DFT results

[transition-state theory on rev-vdW-DF2//r2SCAN+rVV10] OH-covered m-HfO2(-111) (terminal hydroxyls: 2.3 nm⁻², bridging hydroxyls: 2.3 nm⁻²), reaction [C6H5N]H* + Ru(EtCp)2 → [C6H5N]Ru(EtCp)* + EtCpH (Ru(EtCp)2 = bis(ethylcyclopentadienyl)ruthenium) at a full inhibitor layer of aniline (bound by aniline + OH* → C6H6N* + H2O; 4.6 per nm²), lateral cell area 1.31 nm², under 10 Pa of gas (remark: not checked against measurements; from a constrained structure, not a true saddle; the final products' energy is unknown; with estimated vibrations): log10 of the site-normalized net reaction rate in s⁻¹ at 150 °C, with competing channels neglected = -120.1, log10 of the site-normalized net reaction rate in s⁻¹ at 250 °C, with competing channels neglected = -97.4, log10 of the site-normalized net reaction rate in s⁻¹ at 350 °C, with competing channels neglected = -81.9
[transition-state theory on r2SCAN+rVV10] TiN(111) whose next N layer is entirely O, with one O in three carrying H, and with the surface product of O-H* + WCl5 → O-WCl4* + HCl, reaction WCl4* + H2 → WHCl3* + HCl, lateral cell area 0.93 nm², under 10 Pa of gas (remark: not checked against measurements; a lower path may exist; the precursor's own reaction is doubtful): Arrhenius activation energy E_a with the adsorbed state as initial state, T = 250 °C = 0.94 eV, log10 A (s⁻¹), reaction from the adsorbed state, 250 °C = 12.9, log10 of the forward rate constant from the adsorbed state (s⁻¹) at 250 °C = 3.8, log10 of the back-reaction rate constant in s⁻¹ at 250 °C = 12.5, log10 of the reactive sticking probability at 250 °C = -12.0
[rev-vdW-DF2//r2SCAN+rVV10] clean tungsten (110) surface, reaction HfI4 → HfI3* + I* at a full inhibitor layer of butanethiol (bound by BuSH → C4H9S* + ½ H2; 6.1 per nm²), less one molecule per cell,, 1.48 nm² supercell (remark: not checked against measurements; the inhibitors move aside, over an unknown barrier; the reference layer relaxed to a lower form; the top may be a constrained point on the way into the layer): ΔE‡ relative to the separated reactants = 1.70 eV, ΔE_TS, inhibited minus uninhibited surface, each at its best site = 6.40 eV
[transition-state theory on ωB97M-V//r2SCAN+rVV10] methyl-terminated amorphous SiO2 with residual OH (2.8 Si-CH3 and 1.4 OH per nm²), a model of SiOCH, reaction O-[C3H9Si]* + AlHMe2 → O-AlHMe* + [C3H9Si]Me (AlHMe2 = hydridodimethylaluminium) at a full inhibitor layer of (dimethylamino)trimethylsilane (bound by SiMe3(NMe2) + H* → SiC3H9* + C2H7N; 0.7 per nm²), lateral cell area 1.45 nm², under 10 Pa of gas (remark: not checked against measurements; one patch of a glass that a learned potential made; the slab may have a lower form; with estimated vibrations): log10 of the site-normalized net reaction rate in s⁻¹ at 150 °C, with competing channels neglected = -9.1, log10 of the site-normalized net reaction rate in s⁻¹ at 250 °C, with competing channels neglected = -7.9, log10 of the site-normalized net reaction rate in s⁻¹ at 350 °C, with competing channels neglected = -7.0